Ba2Pt4AgGe3 (P-4m2) by r2SCAN => reflectance trough wavelength 400 nm, minimum reflectance of the dip 37 %
IrRh$_3$La$_2$ (R-3m) by r2SCAN => reflectance trough wavelength 480 nm, minimum reflectance of the dip 51 %
Bi$_2$InMg$_9$ (P4/mmm) by r2SCAN => reflectance trough wavelength 700 nm, minimum reflectance of the dip 68 %
Al$_2$Ir$_2$NiCrTi$_2$ (P-4m2) by r2SCAN => reflectance trough wavelength 440 nm, minimum reflectance of the dip 45 %